Computed values

amorphous InGaZnO4 with one added Mg atom, Fermi energy at midgap / DD-PBE0 on r2SCAN geometries (remark: not checked against measurements; a learned potential made the glass) / most stable charge state: 2 e
amorphous Zr2Al2O7 with one added Ru atom, Fermi energy at midgap / r2SCAN+rVV10 on r2SCAN geometries (remark: not checked against measurements; a learned potential made the glass) / most stable charge state: 2 e
interstitial Na impurity in hydrogenated silicon carbonitride dielectric (amorphous SiCN:H, [H] = 21 at.%), Fermi energy at midgap / DD-PBE0 on r2SCAN geometries (remark: not checked against measurements; the glass is a bond-switching model; the cell was lower at charge 0, which isn't counted; the guest binds to a flaw of the glass in some cells) / most stable charge state: 1 e
amorphous Si4O5N2 with one added Li atom, Fermi energy at midgap / PBEsol on r2SCAN geometries (remark: not checked against measurements; a learned potential made the glass) / most stable charge state: 1 e
added zinc atom in amorphous SiO2 with OH/Si = 1/6, Fermi energy at midgap / r2SCAN+rVV10 on r2SCAN geometries (remark: not checked against measurements; the glass is a bond-switching model; no lower charge was tried) / most stable charge state: 0.00 e
Li atom added to borophosphosilicate glass (3 B : 2 P : 14 Si), Fermi energy at midgap / r2SCAN+rVV10 on r2SCAN geometries (remark: not checked against measurements; the glass is a bond-switching model) / most stable charge state: 1 e
an extra K atom in hydrogenated amorphous silicon nitride (SiN:H) with 20% H, Fermi level at mid-gap / r2SCAN+rVV10 on r2SCAN geometries (remark: not checked against measurements; the glass is a bond-switching model; the guest binds to a flaw of the glass in some cells) / most stable charge state: 1 e
interstitial Mg atom in OSG (SiCOH) with two methyl groups per three Si atoms, Fermi energy at midgap / r2SCAN+rVV10 on r2SCAN geometries (remark: not checked against measurements; the glass is a bond-switching model) / most stable charge state: 2 e
GaN (P6_3mc, hexagonal), Si substituting for Ga at a mixed (a+c) threading dislocation, b = 1/3⟨11-23⟩, line direction [0001], slip plane (1-100), lowest-energy core found, one defect every 10.4 Å along the line / HSE06 on r2SCAN geometries (remark: not checked against measurements) / most stable charge state (at the core, Fermi level at mid-gap): 1 e / most stable charge state (in the bulk, Fermi level at mid-gap): 1 e / transition level above the bulk valence band (+1/-1, at the core): 2.48 eV
amorphous La2Si2O7 with one added Al atom, Fermi energy at midgap / DD-PBE0 on r2SCAN geometries (remark: not checked against measurements; a learned potential made the glass) / most stable charge state: 3 e
an extra Co atom in amorphous GeSe2, Fermi level at mid-gap / HSE06 on r2SCAN geometries (remark: not checked against measurements; a learned potential made the glass; the guest binds to a flaw of the glass in some cells; this method may prefer other sites) / most stable charge state: 0.00 e
an extra K atom in organosilicate glass (SiCOH) with one methyl group to three Si, Fermi level at mid-gap / HSE06 on r2SCAN geometries (remark: not checked against measurements; the glass is a bond-switching model) / most stable charge state: 1 e
single Mo impurity in carbon-doped silicon oxide (SiCOH) with 25% CH2 bridging, Fermi energy at midgap / DFT (r2SCAN) (remark: not checked against measurements; the glass is a bond-switching model; no lower charge was tried) / most stable charge state: 1 e
Si (Fd-3m, cubic), interstitial Cu at the full screw dislocation core, Burgers vector 1/2⟨110⟩, line along ⟨110⟩, core structure: glide set, reconstructed with a double period, one defect per 15.4 Å of line / HSE06 on r2SCAN geometries (remark: not checked against measurements) / most stable charge state (at the core, Fermi level at mid-gap): 1 e / most stable charge state (in the bulk, Fermi level at mid-gap): 1 e / transition level above the bulk valence band (+1/0, at the core): 0.77 eV / transition level above the bulk valence band (+1/0, in the bulk): 1.05 eV
amorphous Si2N2O with one added Ga atom, Fermi energy at midgap / DD-PBE0 on r2SCAN geometries (remark: not checked against measurements; a learned potential made the glass; the guest binds to a flaw of the glass in some cells) / most stable charge state: 1 e
extra tin atom in amorphous SiOₓ where x = 1.5, Fermi energy at midgap / r2SCAN+rVV10 on r2SCAN geometries (remark: not checked against measurements; the glass is a bond-switching model; no lower charge was tried) / most stable charge state: 0.00 e